Simulation summary

DFT (r2SCAN) predicts that tetragonal LiCaMnH8 (lithium calcium manganese hydride) [#82] has a formation energy from the elements of -0.29 eV atom⁻¹. r2SCAN+rVV10 predicts that Tl2AcSbS4 [Imma] has a Tl 6s orbital occupancy per atom of 1.9, a centroid of the occupied Tl 6s PDOS (E_VBM = 0) of -4.38 eV, a Tl 6p orbital occupancy per atom of 0.9, an Ac 6d orbital occupancy per atom of 1.8, an Ac 5f orbital occupancy per atom of 0.5 and a centroid of the occupied Ac 5f PDOS (E_VBM = 0) of -2.97 eV. DFT (r2SCAN) predicts that tetragonal intermetallic TiNi9Al2 [#123] has an average Bader volume of Ti of 8.7 Å^3, an average Bader volume of Ni of 12.7 Å^3 and an average Bader volume of Al of 5.1 Å^3. DFT (r2SCAN) gives LaMg11Rh [C2/m] an average Bader volume of La of 29.1 Å^3, an average Bader volume of Mg of 14.6 Å^3 and an average Bader volume of Rh of 74.3 Å^3. DFT (r2SCAN) gives orthorhombic LaCrSi2 (lanthanum chromium silicide) [#63] a La 5d partial density of states at the Fermi level per eV per La atom of 0.28, a La 4f partial density of states at the Fermi level per eV per La atom of 0.11, a Cr 3d partial density of states at the Fermi level per eV per Cr atom of 0.49 and a Si 3p partial density of states at the Fermi level per eV per Si atom of 0.20. DFT (r2SCAN) predicts that tetragonal intermetallic YAg4 [#87] has an electric field gradient Vzz at Y of -3.64 ×10²¹ V/m², a η of the EFG at Y of 0.00, an electric field gradient Vzz at Ag of -4.83 ×10²¹ V/m² and a η of the EFG at Ag of 0.30. hybrid DFT (HSE06) predicts that tetragonal CrCuSr2O3S [#129] has a calculated VBM–CBM gap of 2.91 eV. DFT (r2SCAN) gives Sr2Pd3Zn [P63/mmc] a bulk modulus of 76 GPa. r2SCAN+rVV10 predicts that monoclinic Ba6Sb2AsTe [#14] has a shortest Ba–As bond length of 3.18 Å, a shortest Ba–Te bond length of 3.39 Å and a shortest Ba–Sb bond length of 3.51 Å. r2SCAN+rVV10 shifted to the HSE06 gap predicts that HfSe2S [P21/m] has a long-wavelength limit of the optical refractive index n∞ of 3.08, an optical permittivity ε_opt of 9.50, a refractive index at 589 nm of 3.50, a long-wavelength Δn of 0.916, a double refraction for 589 nm light of 1.383 and a direct absorption edge (α = 1 μm⁻¹) of 1.58 eV. DFT (r2SCAN) gives monoclinic intermetallic Ba8RhPdAu2 [#10] a Drude plasma frequency of 1.79 eV, a root mean square (RMS) electron velocity on the Fermi surface of 3.52 ×10⁵ m/s, a λ × ρ0 of 56.5 ×10⁻¹⁶ Ω m², a smallest intraband plasma frequency of 1.70 eV, a max. plasma freq. of 1.89 eV and an electrical resistivity times electron mean free path (ρ·λ) for transport along the best axis of 53.0 ×10⁻¹⁶ Ω m². DFT (r2SCAN) predicts that Ti5InAl4 [P4/mmm] has a C11 of 210 GPa, a C12 of 59.5 GPa, a C13 of 89.2 GPa, a C33 of 167 GPa, a C44 of 110 GPa and a C66 of 47.3 GPa. DFT (r2SCAN) predicts that tetragonal intermetallic Ru2RhPt [#99] has a ρλ along the worst axis of 7.01 ×10⁻¹⁶ Ω m². DFT (r2SCAN) predicts that Rb2Rh(IO3)6 [R-3] has an O 2p orbital occupancy per atom of 4.9 and a centroid of the occupied O 2p PDOS (E_VBM = 0) of -2.78 eV. DFT (r2SCAN) gives CrFe3P4 [Pm] a ρλ along the worst axis of 51.7 ×10⁻¹⁶ Ω m². r2SCAN+rVV10 predicts that monoclinic Ba3Sn2P4 (barium tin phosphide) [#14] has an effective mass of electrons in the [101] direction of 0.19 m₀, an effective mass of electrons along the crystallographic b axis of 0.92 m₀ and an effective mass of electrons in the [10−1] direction of 1.6 m₀.